{"formula": "(010) Ge2PbSi surface", "sg": "Cm", "case": "film thickness 4.2 Å", "xc": "DFT (PBE)", "ionization potential [eV]": 4.59}
{"formula": "SnGeSeTe", "sg": "Pmc21", "case": "sheet, 3 layers", "xc": "rev-vdW-DF2", "remark": "doubtful", "ionization potential [eV]": 4.42}
{"formula": "In2AsSb", "sg": "P3m1", "case": "(11-20) surface, 6.8 Å film", "xc": "hybrid DFT (HSE06)", "ionization potential [eV]": 5.37}
{"formula": "(010) double perovskite La2MgO6Ti surface", "case": "film thickness 5.6 Å", "xc": "DFT (LDA)", "ionization potential [eV]": 5.54}
{"formula": "BiSbSeTe2", "sg": "R3m", "case": "atomically thin sheet, 2L", "xc": "PBE+D3", "remark": "doubtful", "ionization potential [eV]": 4.97}
{"formula": "brucite H2MgO2", "case": "atomically thin sheet, 4L", "xc": "rVV10", "ionization potential [eV]": 4.61}
{"formula": "(100) HgSeTe2Zn2 surface", "sg": "Imm2", "case": "film thickness 6.4 Å", "xc": "DFT (PBEsol)", "ionization potential [eV]": 5.19}
{"formula": "(010) O5Ta2 surface", "sg": "Cmmm", "case": "film thickness 12.9 Å", "xc": "DFT (LDA)", "ionization potential [eV]": 5.91}
{"formula": "(100) O2Zr surface", "sg": "Pca2_1", "case": "film thickness 5.3 Å", "xc": "HSE06@PBE", "ionization potential [eV]": 8.55}
{"formula": "ordered W0.5Mo0.5Se1.5Te0.5", "sg": "C2/m", "case": "atomically thin sheet, 1-layer", "xc": "PBE+D3(BJ)", "remark": "doubtful", "ionization potential [eV]": 5.24}
{"formula": "Cd2SeTe", "sg": "P3m1", "case": "(11-20) surface, 4.5 Å film", "xc": "RPBE", "ionization potential [eV]": 5.64}
{"formula": "Ga2AlN3", "sg": "Imm2", "case": "(010) surface, 9.5 Å film", "xc": "DFT (r2SCAN)", "ionization potential [eV]": 6.12}